Calculated properties

We ran optB88-vdW//rev-vdW-DF2 on CH3CH(CH3)CH2C(CH3)CH3 on Ru(10-15) (remark: the same calculation in rev-vdW-DF2 missed its lab check) and found that its formation energy (against CH4(g) and H2(g)) is 3.16 eV.
When ZrCp2 adsorbed on Si-terminated ZrSi2(021) (axes c < a < b) is calculated with r2SCAN+rVV10//rev-vdW-DF2 (remark: the same calculation in rev-vdW-DF2 missed its lab check), the formation energy (against Zr(s), CH4(g) and H2(g)) is 9.11 eV.
We ran HISS on a molecule of O2 occupying an interstice of a low-density amorphous InGaZnO4 network (mass density 5.24 g/cm³) (at a void-edge site hosting molecular O2 (S = 1) at q = 0, neither O coordinated to a metal, EF = EC, O2 gas reference) (remark: a learned potential made the glass; not checked against measurements, and a related check on crystals missed; without dispersion; one site in one model) and found that its formation energy (charge 0) is 0.03 eV.
We ran r2SCAN+rVV10//rev-vdW-DF2 on atomic oxygen adsorbed on the Mo(110) surface at a cyclopentadienyl precoverage of 1.7 nm⁻² (cell cross-section 1.75 nm^2) (remark: the same calculation in rev-vdW-DF2 missed its lab check on clean surfaces) and found that its formation energy (against H2O(g) and H2(g)) is -1.94 eV.
When COH on Ir(111) is calculated with RPBE//rev-vdW-DF2 (remark: the same calculation in rev-vdW-DF2 missed its lab check), the formation energy (against CH4(g), H2O(g) and H2(g)) is 1.40 eV.
We ran RPBE//rev-vdW-DF2 on AlHCp adsorbed on Al-terminated θ-CuAl2(001) (remark: the same calculation in rev-vdW-DF2 missed its lab check) and found that its formation energy (against Al(s), CH4(g) and H2(g)) is 6.15 eV.
We ran RPBE//rev-vdW-DF2 on atomic Rh adsorbed on Al/Rh-terminated RhAl(110) (remark: the same calculation in rev-vdW-DF2 missed its lab check) and found that its formation energy (against Rh(s)) is 0.76 eV.
We ran RPBE//rev-vdW-DF2 on Ni(CH3CH(CH2)NC(CH3)NCH(CH3)CH3)(iPr-amd) adsorbed on Al/Ni-terminated NiAl(110) (iPr-amd: N,N'-diisopropylacetamidinate) (remark: the same calculation in rev-vdW-DF2 missed its lab check) and found that its formation energy (against Ni(s), CH4(g), NH3(g) and H2(g)) is 19.54 eV.
When O interstitial in amorphous In-Ga-Zn-O (In:Ga:Zn = 1:1:2) (peroxide-type site, coordination in charge state 0: O_a (Zn 2.01 Å, In 2.17 Å), O_b (Zn 1.97 Å, In 2.29 Å), Fermi level: CBM, reference: ½O2) is calculated with DFT-r2SCAN (remark: a learned potential made the glass; not checked against measurements, and a related check on crystals missed; one site in one model), the formation energy (charge 0) is 0.38 eV.
We ran r2SCAN+rVV10//rev-vdW-DF2 on CH2CHC adsorbed on Ni(111) (remark: the same calculation in rev-vdW-DF2 missed its lab check) and found that its formation energy (against CH4(g) and H2(g)) is 3.61 eV.
When SiHF2 on Ni-terminated δ-Ni2Si(100), indexed with b < a < c is calculated with rev-vdW-DF2 (remark: this method missed its lab check), the formation energy (against HF(g), SiH4(g) and H2(g)) is -3.92 eV.
We ran rev-vdW-DF2 on C2H5 on Pt(111) (remark: this method missed its lab check) and found that its formation energy (against CH4(g) and H2(g)) is 0.69 eV.
When NH2(ads) on RuAl(100) with Al termination is calculated with r2SCAN+rVV10//rev-vdW-DF2 (remark: the same calculation in rev-vdW-DF2 missed its lab check), the formation energy (against NH3(g) and H2(g)) is -1.05 eV.
When TiNCl3(ads) on TiN(100) with N/Ti termination is calculated with RPBE//rev-vdW-DF2 (remark: the same calculation in rev-vdW-DF2 missed its lab check), the formation energy (against Ti(s), HCl(g), NH3(g) and H2(g)) is -4.92 eV.
We ran rev-vdW-DF2 on CH2CHCH2O on Co(0001) (remark: this method missed its lab check) and found that its formation energy (against CH4(g), H2O(g) and H2(g)) is 2.36 eV.
When CCHC adsorbed on Rh(211) precovered with 19.7 O per nm² (1.07 nm² cell) is calculated with rev-vdW-DF2 (remark: this method missed its lab check on clean surfaces; the surface itself rearranges; the layer rearranges into a higher form than its reference, and a lower one may exist; may include a further rebuilding of the surface), the formation energy (against CH4(g) and H2(g)) is 5.63 eV and the change in adsorption energy from the clean surface (positive if weaker) is 2.32 eV.
We ran DFT-HSE06 on substitutional hydrogen on an oxygen site, H_O, in amorphous indium gallium zinc oxide (In:Ga:Zn = 1:1:4) (mean across 3 sites, each next to 1 In and 3 Zn, Fermi level at the bottom of the conduction band, with respect to ½O2 and ½H2) (remark: a learned potential made the glass; not checked against measurements; some of its traps are shallow in r2SCAN, and may ionise in a larger cell) and found that its formation energy (charge -1) is 4.45 eV.
When NH(ads) on NbSi2(10-12) with Si termination is calculated with optB88-vdW//rev-vdW-DF2 (remark: the same calculation in rev-vdW-DF2 missed its lab check; the surface itself rearranges), the formation energy (against NH3(g) and H2(g)) is -1.13 eV.
We ran DFT-HSE06 on self-trapped holes (a peroxide at charge +2) in amorphous In-Ga-Zn oxide (In:Ga:Zn = 2:3:1) (on atoms within a few Å of an O site at the top of the valence band, originally bonded to Zn at 1.92 Å, Zn at 1.94 Å, In at 2.02 Å, Fermi level at the conduction band minimum, against the perfect film) (remark: a learned potential made the glass; not checked against measurements, and a related check on crystals missed; one site in one model) and found that its formation energy (charge +2) is 3.87 eV.
We ran RPBE//rev-vdW-DF2 on adsorbed atomic P on Si-terminated CoSi2(111) (remark: the same calculation in rev-vdW-DF2 missed its lab check) and found that its formation energy (against PH3(g) and H2(g)) is -0.34 eV.
When the nitrogen-on-oxygen substitutional defect in amorphous indium-gallium-zinc oxide (In:Ga:Zn molar ratio of 3:1:2) (O position with first-shell In at 2.03, 2.05, 2.08 Å in the undefected host, EF at the CB minimum, (1/2)N2 and (1/2)O2 as energy references) is calculated with DFT-HSE06 (remark: a learned potential made the glass; not checked against measurements, and a related check on crystals missed; a single hole may be bound too weakly; one site in one model), the formation energy (charge 0) is 4.68 eV.
When CH3CH(CH3)N(ads) on NiSi(111) with Ni/Si termination is calculated with optB88-vdW//rev-vdW-DF2 (remark: the same calculation in rev-vdW-DF2 missed its lab check), the formation energy (against CH4(g), NH3(g) and H2(g)) is 0.95 eV.
When CH3CH2CH2CH on (010)-oriented ScSi with a mixed Sc/Si terminating layer (crystal axes chosen so that c < a < b) is calculated with r2SCAN+rVV10//rev-vdW-DF2 (remark: the same calculation in rev-vdW-DF2 missed its lab check; the program warned about an electronic state), the formation energy (against CH4(g) and H2(g)) is 3.20 eV.
When O-site N in amorphous In-Ga mixed oxide ([In]:[Ga] = 2:1) (O site originally coordinated by two Ga (1.86, 1.94 Å) and one In (2.26 Å), Fermi level at the CBM, referenced to ½N2 and ½O2) is calculated with DFT-HSE06 (remark: a learned potential made the glass; not checked against measurements, and a related check on crystals missed; a single hole may be bound too weakly; one site in one model), the formation energy (charge 0) is 4.77 eV.